amorphous In-Zn oxide (In:Zn = 1:3), O atom (bonded to 1 In and 3 Zn; to 1 In and 4 Zn without the defect; 2.85 Å from the defect) at an O vacancy holding one H (charge -1; as H on metal; the missing O was bonded to 1 In and 3 Zn; nearest metals Zn at 1.9 Å, Zn at 2.0 Å, Zn at 2.1 Å, In at 2.1 Å and Zn at 3.0 Å) by r2SCAN (remark: such values missed their lab check; a learned potential made the glass; it may ionize in a larger cell; metals trap two of the electrons, and in HSE06 such forms are almost never as stable as charge +1) => quadrupole coupling C_Q of ¹⁷O 2.73 MHz, field-gradient asymmetry η 0.44
bare W(110) versus amorphous Si3N4 with 4.3 NH2 and 4.3 NH per nm², initial uptake of dichlorobis(cyclopentadienyl)hafnium after the inhibitor (dimethylamino)trimethylsilane (100 Pa; a full layer wherever it stays), precursor at 10 Pa by transition-state theory on rev-vdW-DF2//r2SCAN+rVV10 (no better than guessing on published processes) (remark: this method missed its lab check on sticking probabilities; first steps on ideal surfaces, not a film's selectivity; one patch of a glass that a learned potential made; the reference surface relaxed to a lower form; the slab has a lower form; this approach missed its lab check on selectivity; uptake on W(110) is rough) => log10 of the uptake rate on W(110) over that on Si3N4 (150 °C) -1.2, log10 of the uptake rate on W(110) over that on Si3N4 (250 °C) -1.2, log10 of the uptake rate on W(110) over that on Si3N4 (350 °C) -1.0
B3 aluminum phosphide, H_{P} defect, neutral, H relaxed off the site, like an interstitial beside a vacancy by HSE06 => distance from H to Al (the 2 nearest Al among the neighbors of H and of its starting site) 1.81 Å, stretching force constant between H and Al (the 2 nearest Al among the neighbors of H and of its starting site) 1.7 eV/Å², distance from H to P (the 4 nearest P among the neighbors of H and of its starting site) 3.11 Å, stretching force constant between H and P (the 4 nearest P among the neighbors of H and of its starting site) 1.0 eV/Å², distance from H to Al (the 3rd to 4th nearest Al among the neighbors of H and of its starting site) 3.17 Å, stretching force constant between H and Al (the 3rd to 4th nearest Al among the neighbors of H and of its starting site) 0.2 eV/Å²
gas-phase ion-pair formation e⁻ + InMe3 → InMe2⁺ + CH3⁻ + e⁻ by r2SCAN-D4//ωB97X-D3(BJ) (remark: not checked against measurements) => thermochemical threshold energy at 0 K 8.44 eV
the gas-phase dissociative ionization e⁻ + Mo(NtBu)Me → MoMe⁺ + NtBu + 2 e⁻ by B2GP-PLYP-D3(BJ)//ωB97X-D3(BJ) (remark: not checked against measurements) => thermochemical threshold energy at 0 K 11.70 eV
SiCl₃F on the Si-terminated (110) surface of Mo₅Si₃ by rev-vdW-DF2 (remark: this method missed its lab check on binding energies) => harmonic free energy of adsorption at 10 Pa (200 °C) 0.83 eV, harmonic free energy of adsorption at 10 Pa (300 °C) 1.06 eV, harmonic free energy of adsorption at 10 Pa (400 °C) 1.30 eV
the reaction NHN* → N2* + H* on Ru(10-11) by rev-vdW-DF2 (remark: not checked against measurements) => reaction energy (each species adsorbed separately) -0.30 eV
non-crystalline Ga-Zn oxide of metal composition Ga:Zn = 5:1, Ga atom (with a share of the trapped electrons; neighbours O at 1.88, 1.90 and 1.91 Å; nearest metal Ga at 2.44 Å; 1.65 Å from the defect) at an O vacancy (charge 0; the missing O was bonded to 3 Ga; nearest metals Ga at 1.5 Å, Ga at 1.6 Å, Ga at 2.2 Å, Ga at 3.4 Å and Ga at 3.7 Å) by LAK ΔSCF on r2SCAN geometries (remark: not checked against measurements; a learned potential made the glass) => core-level Ga 2p binding-energy shift (relative to its element's mean in the defect-free film) -0.29 eV